RhNiP (space group P4/nmm), (100) surface, 3.5 Å film by BEEF-vdW → density of states within about 0.2 eV of the Fermi level 0.513 states/eV per atom
CsRbH2Br3Cl (space group C2) by DFT (r2SCAN) → mean electron effective mass 0.39 electron masses
La2Cu2O5 (space group C2/m), (100) surface, 18.3 Å film by OFR2 (remark: doubtful) → work function 4.3 eV
PtPd12Sn3 (space group P4/mmm), Pd-site Ni (Ni_Pd) (site 2 of 5), 1 in 24 by hybrid DFT (HSE06) → theoretical gap between filled and empty levels 0.000 eV
Y2Ru3CoSi4 (space group P-4m2), neutral Y interstitial (Y_i), 30-atom cell, from the pure elements by DFT-PBEsol → formation energy 5.5 eV
Al3P2Sb (space group Imm2), (100) surface, 12.1 Å film by hybrid DFT (HSE06) → theoretical smallest direct gap 1.679 eV
Sr2Ag2In (space group C2/c), (010) surface, 12.2 Å film by DFT (r2SCAN) → mean distance to the nearest neighbour 3.002 Å, distance between the film's outermost nuclei 11.01 Å, shortest distance between two atoms 2.764 Å
SrCo2Ga3 (space group Cmcm) by optB86b-vdW → density of states within about 0.4 eV of the Fermi level 0.738 states/eV per atom
CaPdZnGa (space group R3m), (11-20) surface, 8.7 Å film by SevenNet-0 (machine-learned potential) → surface energy 0.8 J/m²
ZrPtSe2Te2 (space group P3m1), Se-site As (As_Se) (next to 3 Zr), 1 in 8 by vdW-DF-C09 → density of states within about 0.4 eV of the Fermi level 0.218 states/eV per atom
RuPt4Pd (space group P4/mmm), (110) surface, 3.9 Å film by DFT-PBEsol (remark: doubtful) → density of states within about 0.2 eV of the Fermi level 1.433 states/eV per atom
TaVSi (space group P4/nmm), (100) surface, 15.8 Å film by DFT (r2SCAN) → surface energy 3.0 J/m²
ZrRuAl (space group P-62m), (10-10) surface, 14.7 Å film by hybrid DFT (HSE06) → work function 3.8 eV
CaPtZnAl2 (space group I4mm) by r²SCAN+rVV10 → formation energy -0.7 eV per atom
FeB-type titanium monoboride, B-site Ga (Ga_B), 25% Ga by DFT (r2SCAN) → density of states within about 0.4 eV of the Fermi level 0.539 states/eV per atom
Ag7Al (space group I4/mmm), (100) surface, 8.1 Å film by HSEsol (remark: doubtful: it includes the strain energy of another functional's geometry) → surface energy 1.1 J/m²
Mg6TeSe5 (space group C2/m) by DFT (r2SCAN) → volume 21 Å³ per atom
barium carbide (space group C2/c), Ba-site Sr (Sr_Ba), 1 in 8 by PET-OMAD-S (machine-learned potential) → substitution energy -0.2 eV
PbGeTeO6 (space group P312) by WC → theoretical widest gap near the Fermi level 2.034 eV, theoretical gap between filled and empty levels 2.034 eV
La3Pd4 (space group P21/m), neutral La monovacancy (V_La) (7-fold site), 28-atom cell, La-rich by DFT-PBEsol → formation energy 2.8 eV
MgHgZn2S4 (space group R3m), (11-20) surface, 5.9 Å film by PET-OMat-S (machine-learned potential) → surface energy 0.3 J/m²
delafossite PdCoO2 (space group R-3m), Nb substituting for Co, 25% Nb by DFT (r2SCAN) → spin polarisation near the Fermi level 39.32 %, net spin moment of the cell 2.251 μB, largest spin moment on one atom 0.359 μB
Te6AsP7 (space group Pm) by DFT (LDA) (remark: doubtful: it includes the strain energy of another functional's geometry) → energy of mixing from Te3As4 and Te3P4 in the R-3m structure 4.396 meV/atom
ZrSeTe (space group P21/m), free-standing 2D crystal, 1 layer by optB88-vdW → work function 5.1 eV
Ti5CuNi2 (space group I4/mmm) by DFT-PBEsol → shear modulus (Hill average) 27.34 GPa, Young's modulus (Hill average) 77.26 GPa, highest zone-centre vibration of the computed cell 271.2 cm⁻¹, Poisson's ratio (Hill average) 0.413, longitudinal speed of sound in a polycrystal 5.426 km/s, transverse speed of sound in a polycrystal 2.090 km/s
LiCrSe2 (space group R-3m), (11-20) surface, 3.7 Å film by hybrid DFT (HSE06) → net magnetic moment 0.8 μB per atom
Hf3ZrN (space group Pm-3m) by DFT-PBEsol → bulk modulus 154 GPa
Hf2TiSi2 (space group P4/mbm) by DFT (r2SCAN) → volume 17 Å³ per atom
Pt3AgGa2 (space group P4/mmm) by DFT (r2SCAN) → volume 15 Å³ per atom
CaAu6Zn6 (space group P6/mmm), neutral Au-on-Zn antisite (Au_Zn), 39-atom cell, from the pure elements by hybrid DFT (HSE06) (remark: doubtful: it includes the strain energy of another functional's geometry) → formation energy 0.4 eV
Zr3InC (space group C2/m) by PET-MAD-S 1.6 (machine-learned potential) → bulk modulus 106 GPa
LaCo2 (space group P6/mmm), (11-20) surface, 9.7 Å film by hybrid DFT (HSE06) (remark: doubtful: it includes the strain energy of another functional's geometry) → surface energy 1.0 J/m²